Computed values

Nb2VCN2 (P3m1)
functional: DFT-PBEsol
average DOS within approximately ±0.4 eV of the Fermi level: 0.439 states/eV per atom

trigonal Sn2TaS2Se4 (P3m1), N-for-S substitution (next to 3 Ta), 1 in 8
functional: r2SCAN+D3(BJ)
average DOS within approximately ±0.4 eV of the Fermi level: 0.240 states/eV per atom

tetragonal BaCaZn intermetallic (P4/mmm), Sr-for-Ba substitution, 25% Sr
functional: DFT (r2SCAN)
average DOS within approximately ±0.4 eV of the Fermi level: 0.838 states/eV per atom

hexagonal ScAuGa intermetallic (P-62m), Zn-for-Ga substitution, 16.7% Zn
functional: DFT-PBEsol
remark: doubtful
average DOS within approximately ±0.4 eV of the Fermi level: 0.369 states/eV per atom

ScV2B6 (P6/mmm)
functional: DFT-PBEsol
average DOS within approximately ±0.4 eV of the Fermi level: 0.308 states/eV per atom

orthorhombic titanium nickel phosphide TiNiP (Pnma), Pt-for-Ni substitution, 1 in 8
functional: HISS
average DOS within approximately ±0.4 eV of the Fermi level: 0.393 states/eV per atom

tetragonal scandium monotelluride (ScTe) (P4/nmm), neutral vacancy on the Te sublattice, 32-atom cell
functional: hybrid DFT (HSE06)
average DOS within approximately ±0.4 eV of the Fermi level: 0.500 states/eV per atom

Ca6AuAg (I4/mmm), neutral Ar interstitial, 32-atom cell
functional: HISS
average DOS within approximately ±0.4 eV of the Fermi level: 0.665 states/eV per atom

tetragonal Pt2NiAl3 intermetallic (P4/mmm)
functional: r2SCAN+rVV10
average DOS within approximately ±0.4 eV of the Fermi level: 0.346 states/eV per atom

monoclinic LaNb2Ni9 intermetallic (C2/m), neutral vacancy on the Nb sublattice, 36-atom cell
functional: DFT (r2SCAN)
average DOS within approximately ±0.4 eV of the Fermi level: 1.060 states/eV per atom

trigonal ordered Hf0.5Zr1.5SnN (P3m1), Na-for-Zr substitution (site 1 of 3), 1 in 12
functional: DFT (r2SCAN)
average DOS within approximately ±0.4 eV of the Fermi level: 0.426 states/eV per atom

tetragonal TiCo2Ni intermetallic (P4/mmm), neutral Co on the Ni site, 32-atom cell
functional: r2SCAN+rVV10
remark: doubtful
average DOS within approximately ±0.4 eV of the Fermi level: 0.578 states/eV per atom
spin polarization around the Fermi energy: -84.14 %
total spin moment per cell: 15.33 μB
largest local spin magnetic moment μ_spin: 1.374 μB

GaAlSb2 (C222), Se substituting for Sb, 1 in 16
functional: DFT (LDA)
remark: doubtful: the cells may differ in a second way, such as a distortion that only some of them made, so their differences needn't come from the stated change
average DOS within approximately ±0.4 eV of the Fermi level: 0.384 states/eV per atom

cubic Y2CoZn intermetallic (Fm-3m), neutral Zn on the Y site, 32-atom cell
functional: optB88-vdW
average DOS within approximately ±0.4 eV of the Fermi level: 0.775 states/eV per atom
spin polarization around the Fermi energy: -6.35 %
total spin moment per cell: 2.437 μB
largest local spin magnetic moment μ_spin: 0.642 μB

Sc5GeTe5 (P-1)
functional: hybrid DFT (HSE06)
average DOS within approximately ±0.4 eV of the Fermi level: 0.244 states/eV per atom

triclinic Ni3Cu2Al3 intermetallic (P-1)
functional: hybrid DFT (HSE06)
average DOS within approximately ±0.4 eV of the Fermi level: 0.303 states/eV per atom

Ca2Ru2O7 (Imma)
functional: r2SCAN+D3(BJ)-ATM
average DOS within approximately ±0.4 eV of the Fermi level: 0.220 states/eV per atom
spin polarization around the Fermi energy: 50.77 %
largest local spin magnetic moment μ_spin: 1.752 μB

hexagonal strontium zinc aluminum silicide Sr4Zn2AlSi5 (P-6m2)
functional: DFT-PBEsol
average DOS within approximately ±0.4 eV of the Fermi level: 0.400 states/eV per atom

Mg5ZnGa6 (Immm)
functional: hybrid DFT (HSE06)
average DOS within approximately ±0.4 eV of the Fermi level: 0.307 states/eV per atom

tetragonal Ca2Ir3ZnGa4 intermetallic (P-4m2), neutral Ga on the Ir site (4-fold site), 30-atom cell
functional: DFT (r2SCAN)
average DOS within approximately ±0.4 eV of the Fermi level: 0.412 states/eV per atom

tetragonal strontium palladium silver silicide SrPdAgSi2 (I-4m2), Zr-for-Sr substitution, 1 in 5
functional: hybrid DFT (HSE06)
average DOS within approximately ±0.4 eV of the Fermi level: 0.305 states/eV per atom

orthorhombic iron platinum (FePt) (Pmma), neutral vacancy on the Pt sublattice, 32-atom cell
functional: DFT-PBEsol
average DOS within approximately ±0.4 eV of the Fermi level: 0.888 states/eV per atom
total spin moment per cell: 0.097 μB
largest local spin magnetic moment μ_spin: 2.855 μB

tetragonal Ag3Cu intermetallic (P4/nmm), Zn-for-Ag substitution (site 3 of 3), 1 in 24
functional: DFT-PBEsol
average DOS within approximately ±0.4 eV of the Fermi level: 0.291 states/eV per atom

orthorhombic Ti3Mo13 intermetallic (Amm2), Zr-for-Ti substitution (next to 12 Mo and 2 Ti), 1 in 6
functional: DFT-PBEsol
average DOS within approximately ±0.4 eV of the Fermi level: 0.610 states/eV per atom